[PBEsol ΔSCF on HSE06 geometries] all-amorphous HfO2-on-Al2O3 stack, O atom (bonded to 3 Al at 1.76 to 1.83 Å; 2.5 Å from the defect's centre; 3.8 Å into the amorphous Al2O3 from the other interface) at an O vacancy (charge +2; 5.1 Å into the amorphous Al2O3 from the interface) in a stack (remark: atoms' shifts narrowly missed their lab check; one small model of the interface; includes a wider rearrangement of the stack): EB(O 1s, with defect) − EB(O 1s, same atom without defect) = 0.56 eV, initial-state term of ΔEB(O 1s) relative to the same atom in the defect-free model = 0.56 eV, final-state component of the O 1s CLS vs. the same atom in the defect-free cell = 0.00 eV
[HSE06 ΔSCF on HSE06+D3(BJ) geometries] a-HfO2/ML-WSe2, O atom (bonded to 3 Hf at 2.00 to 2.20 Å; 1.1 Å from the defect's centre; 3.4 Å into the amorphous HfO2 from the interface) at an O vacancy (charge +2; 4.2 Å into the amorphous HfO2 from the interface) in a stack (remark: atoms' shifts narrowly missed their lab check; one small model of the interface; atoms move off their sites): EB(O 1s, with defect) − EB(O 1s, same atom without defect) = 1.53 eV
[r2SCAN ΔSCF] h-boron nitride [#194], O substitutional on N paired with an O substitutional on N, at the measured lattice, charge 0, atom: O with 2 B at 1.38 Å, part of the defect (remark: such values missed their lab check): O 1s binding energy minus that of oxygen substituting for nitrogen in charge state +1 = -3.76 eV, O 1s initial-state CLS vs. O_N (q = +1) = -3.95 eV, core-hole screening contribution to the O 1s binding-energy shift with respect to substitutional O_N with charge +1 = 0.19 eV
[r2SCAN ΔSCF on HSE06 geometries] all-amorphous ZrO2-on-Al2O3 stack, O atom (bonded to 2 Zr at 1.92 to 1.93 Å with an angle of 151°; 2.9 Å from the defect's centre; 2.9 Å into the amorphous ZrO2 from the interface) at an O vacancy (charge 0; 5.7 Å into the amorphous ZrO2 from the interface) in a stack (remark: atoms' shifts narrowly missed their lab check; one small model of the interface; includes a wider rearrangement of the stack): core-level shift (CLS) of O 1s from its mean binding energy inside the pristine (defect-free) amorphous ZrO2 = -0.12 eV
[HSE06 ΔSCF on r2SCAN geometries] amorphous In-Ga-Zn oxide (In:Ga:Zn = 4:1:1), O atom (neighbours In at 2.10 Å (which has 4 O), In at 2.11 Å (5 O), In at 2.11 Å (5 O); 2.68 Å from the defect) at an O vacancy holding one H (charge -1; as H on metal; the missing O was bonded to 4 In; nearest metals In at 1.8 Å, In at 2.1 Å, In at 2.5 Å, In at 2.5 Å and Ga at 3.4 Å) (remark: not checked against measurements; a learned potential made the glass; it may ionize in a larger cell; metals trap two of the electrons, and in HSE06 such forms are almost never as stable as charge +1; without the cell's charged background, about 0.2 eV higher per unit of positive charge): oxygen 1s core-level binding energy minus its mean value in the film without defects = -0.39 eV
[HSE06 ΔSCF] all-amorphous HfO2-on-InGaZnO4 stack, O atom (bonded to 3 Hf at 2.02 to 2.15 Å; 0.5 Å from the defect's centre; 2.3 Å into the amorphous HfO2 from the interface) at an O vacancy (charge +2; 1.9 Å into the amorphous HfO2 from the interface) in a stack (remark: atoms' shifts narrowly missed their lab check; one small model of the interface; includes a wider rearrangement of the stack; atoms move off their sites; the defect has rebonded away from its first site): core-level shift (CLS) of O 1s from its mean binding energy inside the pristine (defect-free) amorphous HfO2 = 0.49 eV
[HSE06 ΔSCF on r2SCAN geometries] amorphous In-Ga oxide (In:Ga = 1:1), O atom (neighbours Ga at 1.84 Å (which has 3 O), In at 2.15 Å (6 O), In at 2.16 Å (5 O); 2.44 Å from the defect) at an O vacancy holding one H (charge -1; as H on metal; the missing O was bonded to 2 In and 1 Ga; nearest metals Ga at 1.5 Å, In at 1.8 Å, In at 2.3 Å, Ga at 3.0 Å and Ga at 3.3 Å) (remark: not checked against measurements; a learned potential made the glass; it may ionize in a larger cell; metals trap two of the electrons, and in HSE06 such forms are almost never as stable as charge +1; without the cell's charged background, about 0.2 eV higher per unit of positive charge): oxygen 1s core-level binding energy minus its mean value in the film without defects = -0.89 eV
[HSE06 ΔSCF on r2SCAN geometries] HfSiO4 [I41/amd], F on O's site next to Si on Hf's site, charge +1, atom: O with 2 Si at 1.67 to 1.70 Å and 1 Hf at 2.20 Å, 1.7 Å from the defect (remark: such values missed their lab check): O 1s core-level binding energy shift from the defect-free crystal = 1.79 eV